With optB88-vdW, we obtain for Ca2Pd3Zn in R-3m, no. 166 a density of states within about 0.4 eV of the Fermi energy of 0.348 states/eV per atom. With r²SCAN, we obtain for Cu on the Zn site (CuZn) in MoZn6 in Fm-3m, no. 225 (1 in every 24 substituted) a density of states within about 0.4 eV of the Fermi energy of 0.645 states/eV per atom. Calculations on As on the S site (AsS) (next to 3 Re) in Re3SnS4Te4 in R3m, no. 160 (1 in every 16 substituted) with rev-vdW-DF2 yield a density of states within about 0.4 eV of the Fermi energy of 0.426 states/eV per atom. Calculations on Nb substituting for Au (next to 10 Au and 2 Sn) in Au5Sn in R32 (1 in 20) with optB86b-vdW yield a density of states within about 0.4 eV of the Fermi energy of 0.384 states/eV per atom.